| formula | space group | case | functional | remark | result |
|---|---|---|---|---|---|
| V₂₆Zr (110) | Im-3m, cubic | - | r2SCAN meta-GGA | - | surface energy 2.38 J/m² |
| Ca₃BaTe₄O₁₆ | P2, monoclinic | neutral O vacancy, O-rich conditions | r2SCAN meta-GGA | - | defect formation energy 1.80 eV |
| InNb₂Ti₄B₁₀S₂ | P-6m2, hexagonal | - | r2SCAN meta-GGA | - | shear modulus 81 GPa; Young's modulus 206 GPa |
| Al₂MgSiO₆ | Cmcm, orthorhombic | - | r2SCAN meta-GGA | - | volume 9.3 Å³ per atom |
| AgCu6O8 | Pmn21 | (010) surface | r2SCAN meta-GGA | - | adsorption energy of F by r2SCAN 0.59 eV |
| CaFe2O4-type Gd₂BaO₄ (100) | - | - | r2SCAN meta-GGA | - | surface energy 0.93 J/m² |
| Au₂Y | I4/mmm, tetragonal | - | r²SCAN+rVV10 | - | volume 20.5 Å³ per atom |
| RbLaO2 | R-3m | - | the study of doping limits (r²SCAN, against HSE06's band edges) | - | p-type doping limit above the valence-band top 0.83 eV; n-type doping limit below the conduction-band bottom 0.84 eV |
| SnCa₂SrTe₄ | Fmm2, orthorhombic | - | r2SCAN meta-GGA | - | calculated least direct gap 1.27 eV |
| Ag₂Pt₃ | Cmc2₁, orthorhombic | - | r2SCAN meta-GGA | - | density 16.62 g/cm³; cohesive energy 4.59 eV/atom; states at Fermi level 0.629 per eV per atom |
| SnFe₆Rb₆Si₁₇O₄₈ | P1, triclinic | - | r²SCAN+U | - | energy of formation -2.71 eV per atom |
| K4W3O10 | I4/mmm | - | r2SCAN meta-GGA | - | bulk modulus 134 GPa |
| Cd₃Ni₂Si | Fd-3m, cubic | - | r2SCAN meta-GGA | - | net moment 0.00 μB per atom |
| Al₂Te₂Se | Cc, monoclinic | Zn-for-Al substitution | r²SCAN+rVV10, against HSE06's band edges | - | Zn's acceptor level above the valence-band top 0.51 eV; defect's deepest level, from the nearer band edge 0.51 eV |
| BaAs₂N₄ (100) | I422, tetragonal | - | r2SCAN meta-GGA | - | semilocal ionisation energy 6.02 eV; semilocal electron affinity 2.95 eV |
| LiGeSeS | C2/m, monoclinic | - | HSE06 hybrid DFT | - | calculated band gap 1.65 eV |
| ZnInO₅P | Pnma, orthorhombic | - | r²SCAN+rVV10 | - | shear modulus 47 GPa; Young's modulus 127 GPa |
| GeSb2Te5 | C2/m | - | r²SCAN+rVV10 | - | net moment 0.00 μB per atom |
| SiB38N37 | P3 | - | r2SCAN meta-GGA | the magnetic order is undecided | largest atomic moment 0.15 μB; magnetisation 0.01 T |
| NaGe₁₀MoTe₈Se₄ (0001) | P3m1, trigonal | - | r²SCAN+rVV10 | may be polar | surface energy 0.37 J/m² |
| GaTi₆CsSi₉Te₂ | P-4m2, tetragonal | - | r²SCAN+rVV10 | - | energy of formation -0.65 eV per atom |
| In₈Se₇S₅ | Imm2, orthorhombic | - | r²SCAN+rVV10 | - | volume 26.3 Å³ per atom |
| TiGeO4 | I41md | - | HSE06 hybrid DFT | - | calculated band gap 3.20 eV |
| NiAs-type PtSn | P63/mmc | (10-10) surface | DFT (PBEsol) | - | surface energy 1.11 J/m² |